Computed values

Sr₂Pd₃Cu (space group R3̄m) by r2SCAN → resistivity–mean free path product along the worst axis 19.9 ×10⁻¹⁶ Ω m²
NbNi6Al (space group P-6m2) by r2SCAN → resistivity–mean free path product along the worst axis 54.5 ×10⁻¹⁶ Ω m²
CaPdAsO₆ (space group P312) by r2SCAN → resistivity–mean free path product along the worst axis 53.5 ×10⁻¹⁶ Ω m², degree of spin polarization of the current -100 %
YScCr₂Si₂C (space group Cm) by r2SCAN → resistivity–mean free path product along the worst axis 81.8 ×10⁻¹⁶ Ω m²
Ba2Zn3Al4Si (space group P-4m2) by r2SCAN → resistivity–mean free path product along the worst axis 45.5 ×10⁻¹⁶ Ω m²
Pu2Br4F (space group R-3m) by r2SCAN+U → resistivity–mean free path product along the worst axis 141 ×10⁻¹⁶ Ω m², degree of spin polarization of the current 100 %
V₅W₄Pd (space group P4/mmm) by r2SCAN → resistivity–mean free path product along the worst axis 20.0 ×10⁻¹⁶ Ω m², degree of spin polarization of the current -16 %
Sr₂CoRu₃Si₄ (space group P4̄m2) by r2SCAN → resistivity–mean free path product along the worst axis 20.4 ×10⁻¹⁶ Ω m²